Q: What does r2SCAN+rVV10 give for a-PbGeBiNbOx (Pb:Ge:Bi:Nb = 42:25:21:12) (remark: a learned potential made the glass)?
A: The Cahill-Pohl minimum thermal conductivity at 300 K is 0.46 W/(m K), the Cahill-Pohl minimum thermal conductivity at high temperature is 0.47 W/(m K), the longitudinal speed of sound is 2.74 km/s and the transverse speed of sound is 1.45 km/s.

Q: What does r2SCAN+rVV10 give for amorphous hafnium titanium oxide (Ti/(Hf+Ti) = 0.36) (remark: a learned potential made the glass)?
A: The Cahill-Pohl minimum thermal conductivity at 300 K is 1.0 W/(m K), the Cahill-Pohl minimum thermal conductivity at high temperature is 1.2 W/(m K), the longitudinal speed of sound is 5.17 km/s and the transverse speed of sound is 2.81 km/s.

Task: estimate the r2SCAN+rVV10 result for amorphous Ga8Se62S30 (remark: a learned potential made the glass; its conductivities tend to be high).
Answer: Cahill-Pohl minimum thermal conductivity at 300 K 0.27 W/(m K), Cahill-Pohl minimum thermal conductivity at high temperature 0.27 W/(m K), longitudinal speed of sound 2.22 km/s and transverse speed of sound 1.20 km/s

Task: estimate the r2SCAN+rVV10 result for amorphous La46Hf40Sc14 oxide (remark: a learned potential made the glass).
Answer: Cahill-Pohl minimum thermal conductivity at 300 K 0.80 W/(m K), Cahill-Pohl minimum thermal conductivity at high temperature 0.88 W/(m K), longitudinal speed of sound 4.62 km/s and transverse speed of sound 2.35 km/s

Task: estimate the r2SCAN+rVV10 result for a-TiLaAlOx (Ti:La:Al = 40:34:26) (remark: a learned potential made the glass).
Answer: Cahill-Pohl minimum thermal conductivity at 300 K 0.99 W/(m K), Cahill-Pohl minimum thermal conductivity at high temperature 1.1 W/(m K), longitudinal speed of sound 5.49 km/s and transverse speed of sound 2.86 km/s

Task: estimate the r2SCAN+rVV10 result for amorphous Hf51Al49 oxynitride with 14% N (remark: a learned potential made the glass).
Answer: Cahill-Pohl minimum thermal conductivity at 300 K 1.1 W/(m K), Cahill-Pohl minimum thermal conductivity at high temperature 1.3 W/(m K), longitudinal speed of sound 5.72 km/s and transverse speed of sound 3.04 km/s

Q: What does r2SCAN+rVV10 give for a-SiAlOx (Si:Al = 54:46) (remark: a learned potential made the glass)?
A: The Cahill-Pohl minimum thermal conductivity at 300 K is 1.1 W/(m K), the Cahill-Pohl minimum thermal conductivity at high temperature is 1.4 W/(m K), the longitudinal speed of sound is 6.23 km/s and the transverse speed of sound is 3.60 km/s.

Q: What does r2SCAN+rVV10 give for a-TaHfSrZrOx (Ta:Hf:Sr:Zr = 42:30:15:13) (remark: a learned potential made the glass)?
A: The Cahill-Pohl minimum thermal conductivity at 300 K is 0.81 W/(m K), the Cahill-Pohl minimum thermal conductivity at high temperature is 0.88 W/(m K), the longitudinal speed of sound is 4.32 km/s and the transverse speed of sound is 2.34 km/s.

Q: What does r2SCAN+rVV10 give for melt-quenched amorphous Si74N6H20 (at.%, 2.265 g/cc) (remark: a learned potential made the glass)?
A: The Cahill-Pohl minimum thermal conductivity at 300 K is 1.1 W/(m K), the Cahill-Pohl minimum thermal conductivity at high temperature is 1.4 W/(m K), the longitudinal speed of sound is 7.30 km/s and the transverse speed of sound is 4.10 km/s.

Task: estimate the r2SCAN+rVV10 result for a-In-Ga-Zn-O (cation ratio In:Ga:Zn = 43:40:17) (remark: a learned potential made the glass).
Answer: Cahill-Pohl minimum thermal conductivity at 300 K 0.93 W/(m K), Cahill-Pohl minimum thermal conductivity at high temperature 1.0 W/(m K), longitudinal speed of sound 5.03 km/s and transverse speed of sound 2.54 km/s

Task: estimate the r2SCAN+rVV10 result for a-Ge–S (21 at.% Ge and 79 at.% S) (remark: a learned potential made the glass; its conductivities tend to be high).
Answer: Cahill-Pohl minimum thermal conductivity at 300 K 0.30 W/(m K), Cahill-Pohl minimum thermal conductivity at high temperature 0.30 W/(m K), longitudinal speed of sound 2.45 km/s and transverse speed of sound 1.27 km/s

Task: estimate the r2SCAN+rVV10 result for a-ZrSiTaOx (Zr:Si:Ta = 55:36:9) (remark: a learned potential made the glass).
Answer: Cahill-Pohl minimum thermal conductivity at 300 K 0.97 W/(m K), Cahill-Pohl minimum thermal conductivity at high temperature 1.1 W/(m K), longitudinal speed of sound 5.30 km/s and transverse speed of sound 2.85 km/s

Q: What does r2SCAN+rVV10 give for a-Sn-In-Zn-O (cation ratio Sn:In:Zn = 62:26:12) (remark: a learned potential made the glass)?
A: The Cahill-Pohl minimum thermal conductivity at 300 K is 0.94 W/(m K), the Cahill-Pohl minimum thermal conductivity at high temperature is 1.1 W/(m K), the longitudinal speed of sound is 5.15 km/s and the transverse speed of sound is 2.64 km/s.

Q: What does r2SCAN+rVV10 give for amorphous La62Hf38 oxynitride with 35% N (remark: a learned potential made the glass)?
A: The Cahill-Pohl minimum thermal conductivity at 300 K is 0.69 W/(m K), the Cahill-Pohl minimum thermal conductivity at high temperature is 0.74 W/(m K), the longitudinal speed of sound is 4.24 km/s and the transverse speed of sound is 2.20 km/s.

Q: What does r2SCAN+rVV10 give for a-Si-Y-Ca-O-N (cation ratio Si:Y:Ca = 77:18:5, N/(N+O) = 0.43) (remark: a learned potential made the glass)?
A: The Cahill-Pohl minimum thermal conductivity at 300 K is 1.2 W/(m K), the Cahill-Pohl minimum thermal conductivity at high temperature is 1.5 W/(m K), the longitudinal speed of sound is 6.85 km/s and the transverse speed of sound is 3.82 km/s.

Q: What does r2SCAN+rVV10 give for a-Al-La-O-N (cation ratio Al:La = 67:33, N/(N+O) = 0.38) (remark: a learned potential made the glass)?
A: The Cahill-Pohl minimum thermal conductivity at 300 K is 1.1 W/(m K), the Cahill-Pohl minimum thermal conductivity at high temperature is 1.2 W/(m K), the longitudinal speed of sound is 6.12 km/s and the transverse speed of sound is 3.25 km/s.

Task: estimate the r2SCAN+rVV10 result for a-GeSe (atomic ratio Ge:Se = 40:60) (remark: a learned potential made the glass; its conductivities tend to be high).
Answer: Cahill-Pohl minimum thermal conductivity at 300 K 0.31 W/(m K), Cahill-Pohl minimum thermal conductivity at high temperature 0.32 W/(m K), longitudinal speed of sound 2.52 km/s and transverse speed of sound 1.40 km/s

Q: What does r2SCAN+rVV10 give for a-Ge–As–Se (35 at.% Ge, 17 at.% As and 48 at.% Se) (remark: a learned potential made the glass; its conductivities tend to be high)?
A: The Cahill-Pohl minimum thermal conductivity at 300 K is 0.34 W/(m K), the Cahill-Pohl minimum thermal conductivity at high temperature is 0.34 W/(m K), the longitudinal speed of sound is 2.69 km/s and the transverse speed of sound is 1.48 km/s.

Q: What does r2SCAN+rVV10 give for amorphous Si52Sr35Al13 oxide (remark: a learned potential made the glass)?
A: The Cahill-Pohl minimum thermal conductivity at 300 K is 0.87 W/(m K), the Cahill-Pohl minimum thermal conductivity at high temperature is 0.97 W/(m K), the longitudinal speed of sound is 4.98 km/s and the transverse speed of sound is 2.74 km/s.

Q: What does r2SCAN+rVV10 give for amorphous titanium zirconium oxide (Ti0.78Zr0.22O2) (remark: a learned potential made the glass)?
A: The Cahill-Pohl minimum thermal conductivity at 300 K is 1.2 W/(m K), the Cahill-Pohl minimum thermal conductivity at high temperature is 1.4 W/(m K), the longitudinal speed of sound is 6.49 km/s and the transverse speed of sound is 3.35 km/s.

Task: estimate the r2SCAN+rVV10 result for a-SnGeInOx (Sn:Ge:In = 52:30:18) (remark: a learned potential made the glass).
Answer: Cahill-Pohl minimum thermal conductivity at 300 K 0.96 W/(m K), Cahill-Pohl minimum thermal conductivity at high temperature 1.1 W/(m K), longitudinal speed of sound 5.12 km/s and transverse speed of sound 2.68 km/s

Task: estimate the r2SCAN+rVV10 result for a-LaZrGeOx (La:Zr:Ge = 51:42:7) (remark: a learned potential made the glass).
Answer: Cahill-Pohl minimum thermal conductivity at 300 K 0.83 W/(m K), Cahill-Pohl minimum thermal conductivity at high temperature 0.91 W/(m K), longitudinal speed of sound 4.87 km/s and transverse speed of sound 2.51 km/s

Q: What does r2SCAN+rVV10 give for a-Zr-Hf-Y-O-N (cation ratio Zr:Hf:Y = 45:34:21, N/(N+O) = 0.08) (remark: a learned potential made the glass)?
A: The Cahill-Pohl minimum thermal conductivity at 300 K is 0.97 W/(m K), the Cahill-Pohl minimum thermal conductivity at high temperature is 1.1 W/(m K), the longitudinal speed of sound is 5.39 km/s and the transverse speed of sound is 2.72 km/s.

Q: What does r2SCAN+rVV10 give for a-Si–Se (23 at.% Si and 77 at.% Se) (remark: a learned potential made the glass; its conductivities tend to be high)?
A: The Cahill-Pohl minimum thermal conductivity at 300 K is 0.24 W/(m K), the Cahill-Pohl minimum thermal conductivity at high temperature is 0.24 W/(m K), the longitudinal speed of sound is 2.06 km/s and the transverse speed of sound is 1.09 km/s.

Task: estimate the r2SCAN+rVV10 result for a-Ge–Te–Se (39 at.% Ge, 32 at.% Te and 29 at.% Se) (remark: a learned potential made the glass; its conductivities tend to be high).
Answer: Cahill-Pohl minimum thermal conductivity at 300 K 0.28 W/(m K), Cahill-Pohl minimum thermal conductivity at high temperature 0.29 W/(m K), longitudinal speed of sound 2.40 km/s and transverse speed of sound 1.33 km/s

Q: What does r2SCAN+rVV10 give for a-In–Si–As–Se (14 at.% In, 19 at.% Si, 7 at.% As and 60 at.% Se) (remark: a learned potential made the glass; its conductivities tend to be high)?
A: The Cahill-Pohl minimum thermal conductivity at 300 K is 0.29 W/(m K), the Cahill-Pohl minimum thermal conductivity at high temperature is 0.30 W/(m K), the longitudinal speed of sound is 2.46 km/s and the transverse speed of sound is 1.34 km/s.

Q: What does r2SCAN+rVV10 give for amorphous Si78Al22 oxynitride with 60% N (remark: a learned potential made the glass)?
A: The Cahill-Pohl minimum thermal conductivity at 300 K is 1.5 W/(m K), the Cahill-Pohl minimum thermal conductivity at high temperature is 2.0 W/(m K), the longitudinal speed of sound is 8.60 km/s and the transverse speed of sound is 4.95 km/s.

Task: estimate the r2SCAN+rVV10 result for a-HfYSiOx (Hf:Y:Si = 60:34:6) (remark: a learned potential made the glass).
Answer: Cahill-Pohl minimum thermal conductivity at 300 K 0.93 W/(m K), Cahill-Pohl minimum thermal conductivity at high temperature 1.0 W/(m K), longitudinal speed of sound 4.96 km/s and transverse speed of sound 2.61 km/s

Task: estimate the r2SCAN+rVV10 result for a-Ge–As–Sb–Te (42 at.% Ge, 17 at.% As, 10 at.% Sb and 31 at.% Te) (remark: a learned potential made the glass; its conductivities tend to be high).
Answer: Cahill-Pohl minimum thermal conductivity at 300 K 0.35 W/(m K), Cahill-Pohl minimum thermal conductivity at high temperature 0.36 W/(m K), longitudinal speed of sound 2.89 km/s and transverse speed of sound 1.62 km/s

Task: estimate the r2SCAN+rVV10 result for amorphous Ge18Sn13Sb6Se63 (remark: a learned potential made the glass; its conductivities tend to be high).
Answer: Cahill-Pohl minimum thermal conductivity at 300 K 0.28 W/(m K), Cahill-Pohl minimum thermal conductivity at high temperature 0.28 W/(m K), longitudinal speed of sound 2.31 km/s and transverse speed of sound 1.27 km/s

Q: What does r2SCAN+rVV10 give for amorphous Si46B33H21 at 2.183 g/cm³ (remark: a learned potential made the glass)?
A: The Cahill-Pohl minimum thermal conductivity at 300 K is 1.4 W/(m K), the Cahill-Pohl minimum thermal conductivity at high temperature is 1.8 W/(m K), the longitudinal speed of sound is 8.07 km/s and the transverse speed of sound is 4.65 km/s.

Q: What does r2SCAN+rVV10 give for amorphous Al73Si27 oxide (remark: a learned potential made the glass)?
A: The Cahill-Pohl minimum thermal conductivity at 300 K is 1.3 W/(m K), the Cahill-Pohl minimum thermal conductivity at high temperature is 1.7 W/(m K), the longitudinal speed of sound is 7.40 km/s and the transverse speed of sound is 4.17 km/s.